Task: estimate the r2SCAN meta-GGA result for P at a Σ = 13 (431)[-111] symmetric tilt GB in body-centred cubic Mo (substituting for Mo 1.7 Å from the boundary plane, one solute atom per 1.01 nm²) (remark: this method missed its lab check).
Answer: segregation energy relative to a substitutional site in bulk Mo (negative = favorable segregation) -1.14 eV

Q: What does ωB97M-V//r2SCAN+rVV10 give for iPrOH adsorbed on Si0.5Ge0.5(100), with OH on each dimer's Si and H on its Ge, on alternate sides of the row (coverage 0.82 per nm², intact) (remark: not checked against measurements; one random arrangement of the alloy)?
A: The adsorbate binding energy E_b (more negative = stronger binding) is -0.78 eV.

Task: estimate the PBE0-D3(BJ) result for the gas-phase reaction MoOCl3 → MoOCl2 + Cl.
Answer: molar enthalpy of reaction at 298 K 325.8 kJ mol⁻¹ and ΔrS at 298 K, 1 bar 128 J/(mol K)

Q: What does r2SCAN+rVV10 give for a 5-atom Au cluster on clean beta-phase Si₃N₄(0001) (lowest flat-lying form) (remark: the surface is metastable, as it has a lower form; the flat form isn't level)?
A: The r_min(Au-Au) within the cluster is 2.57 Å, the d_min to surface N is 2.09 Å, the Q_Bader of the cluster is -0.83 e, the net spin magnetization of the cluster by Hirshfeld partitioning is 0.5 μB and the adhesion energy relative to the free cluster frozen in its supported geometry (positive = bound) is 8.81 eV.

Task: estimate the ωB97M-V//ωB97X-D3(BJ) result for the gas-phase dissociation AlMeCl2⁺ → AlCl2 + CH3⁺ (remark: not checked against measurements).
Answer: dissociation energy at 0 K 3.16 eV

Task: estimate the r2SCAN + T-matrix and Boltzmann transport result for aluminum-site phosphorus in α-aluminum oxide [#167] (charge +2, no free-carrier scattering, 1e20 defects/cm³, averaged over directions) (remark: this method missed its lab check on dopants that give free carriers; the defect's scattering is probably a little low).
Answer: κ_L (300 K, defect IFC perturbation only) 35.3 W m⁻¹ K⁻¹

Q: What does PBEsol ΔSCF on r2SCAN+rVV10 geometries give for an O atom (bonded to 3 Ru of the surface) of reacted O3 (split into O (on Ru) and O2 (on Ru)) on Ru(0001) with one hcp-bound O atom per four top-layer Ru atoms (2×2 periodicity) (coverage 0.99 per nm²) (remark: other products may be lower)?
A: The oxygen 1s electron binding energy below the Fermi level after calibration against a single experimental peak is 530.36 eV.

Task: estimate the one-shot HSE06 on r2SCAN+rVV10 orbitals and geometries result for a free-standing (112) film of 8 cation layers cut from tetragonal (P42/nmc) HfO2 (indexed on a 3.6 × 3.6 × 5.2 Å cell, at -3% biaxial strain, bare) (remark: not checked against measurements; it may have no barrier to the lower form; only metastable; the k-mesh can miss a band edge).
Answer: ionisation energy (mean of both faces) 6.75 eV, χ (mean of both faces) 1.85 eV and calculated energy band gap (counting any surface states) 4.90 eV

Task: estimate the r2SCAN with HSE06 band edges result for an interstitial manganese atom in monoclinic zirconium dioxide (with the pure elements as reservoirs) (remark: a lower state may be missing; not checked against measurements).
Answer: defect formation energy with E_F halfway between the VBM and CBM 0.34 eV and preferred defect charge q with the electron chemical potential at mid-gap 2 e

Q: What does r2SCAN+rVV10 give for the reaction Si-C + HCl → Si-Cl + H-C of one molecule with one Si-C bond in amorphous SiCN:H with a hydrogen content of 39 at.% (simulation cell Si₃₆N₂₂C₂₈H₅₄) (at one 1.92 Å bond picked for a low transition state, with the attacked Si bonded to 2 N and 2 C, and the leaving C to 1 H and 3 Si at angles of 93°, 102° and 146° to the bond, in the product) (remark: the glass is a bond-switching model)?
A: The q_Bader(attacked Si) is 2.90 e, the Bader effective charge of the departing C atom is -1.38 e, the net atomic charge of the molecule's Cl from Bader analysis is -0.76 e and the net atomic charge of the transferred H from Bader analysis is 0.00 e.

Task: estimate the binary-encounter-Bethe (BEB) theory on Hartree-Fock orbitals with an ωB97M-V threshold result for gaseous GeMe2Et (name: ethyldimethylgermanium) (remark: not checked against measurements).
Answer: total electron-impact ionization cross section at 8 eV 0.179 Å², total electron-impact ionization cross section at 10 eV 0.595 Å², total electron-impact ionization cross section at 12 eV 1.20 Å², total electron-impact ionization cross section at 15 eV 2.52 Å², total electron-impact ionization cross section at 20 eV 6.07 Å² and total electron-impact ionization cross section at 30 eV 11.0 Å²

Q: What does r2SCAN+rVV10 on rescaled rev-vdW-DF2 geometries give for a single O-for-Nb substitution 1.2 Å under the terminating Si plane of NbSi₂(10-12) (O relaxes off the site) (remark: the same calculation in rev-vdW-DF2 missed its lab check on pure metals)?
A: The energy to replace one niobium atom with oxygen, using gaseous H₂O minus H₂ as the source and solid niobium as the sink is 1.85 eV and the energy of segregation from the corresponding site 4.1 Å deep to this site (negative if favorable) is -2.51 eV.

Q: What does HSE06 on r2SCAN geometries give for an O atom (neighbours Ga at 1.83 Å (which has 4 O), Ga at 1.86 Å (4 O), Ga at 1.94 Å (3 O); 3.0 Å from the defect) at an O vacancy (charge 0; the missing O was bonded to 1 In and 2 Ga; nearest metals Ga at 1.6 Å, Ga at 1.7 Å, In at 2.2 Å, In at 3.3 Å and Ga at 3.5 Å) in amorphous indium-gallium oxide (1:2 In:Ga) (remark: such values missed their lab check; a learned potential made the glass)?
A: The ¹⁷O QCC (C_Q) is 6.18 MHz and the quadrupolar asymmetry is 0.42.

Q: What does r2SCAN meta-GGA give for Pca2_1 HfO₂ with 12.5 cat.% Al filling consecutive cation layers one by one along the a axis and compensating V_O on 3.12% of O sites (stress-free, Hf28Al4O62 cell, uniform polarization reversal with oxygen crossing the cation planes, through Pbcm) (remark: not checked against measurements)?
A: The switching barrier E_b is 204.7 meV per formula unit, the energy difference between the reversed and initial states at fixed dopant positions is 48.1 meV per formula unit and the spontaneous polarisation along c, taken as half the switched charge is 84.4 μC/cm2.

Q: What does a mean-field microkinetic model on rev-vdW-DF2 (worse than guessing on published processes) give for thermal ALD of RuSi on Ru/Si-terminated CsCl-type RuSi(110) from [RuCl2(CO)3]2, then SiH3N(CH3)2 (doses: 10 Pa for 2 s then 100 Pa for 10 s, with 5 s purges) (remark: this model missed its lab check; growth from the precursor alone may be false; the model has no sink for the precursor's carbon, so any that stays limits growth; some by-products' volatility is assumed; saturation is unsure, as dense layers rebuild the surface; no growth of RuSi, with solid C favoured; that may be false, as this functional puts deposition too far uphill; not yet steady)?
A: The net GPC (Ru, 100 °C) is 0.030 atoms/nm² and the net GPC (Si, 100 °C) is 0.045 atoms/nm².

Task: estimate the ωB97X-D3(BJ) result for the reactant complex of the gas-phase abstraction NiCl2 + H → NiCl + HCl (doublet).
Answer: interatomic distance R(Ni-Cl) for the bond cleaved during the reaction 2.06 Å, Mayer bond order of the Ni–Cl bond broken in the reaction 1.06, H–Cl separation for the bond created by the reaction 2.48 Å and H–Cl Mayer BO (bond made in the reaction) 0.08